Sn7Co3 (space group Im-3m), antimony-on-tin substitution (SbSn) (7-fold site), substituted fraction x = 1/28 by HSE06 -> substitutional energy 0.27 eV
TaLaBa2O6 (space group R-3), zirconium-on-lanthanum substitution (ZrLa), substituted fraction x = 1/4 by OFR2 (remark: doubtful: it includes the strain energy of another functional's geometry) -> substitutional energy 0.78 eV
Rh2MnTi3 (space group P4/mmm), tungsten-on-titanium substitution (WTi) (14-fold site), substituted fraction x = 1/12 by MS-PBEl (remark: doubtful: it includes the strain energy of another functional's geometry) -> substitutional energy 1.61 eV
ZnInSn (space group F-43m), Li substituting for Zn, 1 in 8 by PBEsol -> substitutional energy -0.69 eV
In4Ga3P7 (space group R3m), Si substituting for P (site 7 of 7), 1 in 21 by PBEsol (remark: doubtful: it relaxed to a cell whose proportions differ from the given one's by over 8%) -> substitutional energy 1.62 eV
rutile germania (space group P42/mnm), ruthenium-on-germanium substitution (RuGe), substituted fraction x = 1/8 by LDA (remark: doubtful: it includes the strain energy of another functional's geometry) -> substitutional energy 2.47 eV
Ga8RuZr2 (space group P4/mmm), tin-on-gallium substitution (SnGa) (site 2 of 3), substituted fraction x = 1/32 by PET-OMAD-S (machine-learned potential) -> substitutional energy 0.50 eV
Ti2CuSb3 (space group P-4m2), tin-on-antimony substitution (SnSb) (5-fold site), substituted fraction x = 1/12 by PET-MAD-S 1.6 (machine-learned potential) -> substitutional energy 0.70 eV